| crystal | space group | method | result |
|---|---|---|---|
| Au3InGe | P21/m | r2SCAN | interband contribution to ε_2 at 3 eV 10; interband contribution to ε_2 at 5 eV 4.9 |
| Na5ErMo4O16 | I41/a | r2SCAN | ΔE(VB1–VB2) 0.00 eV |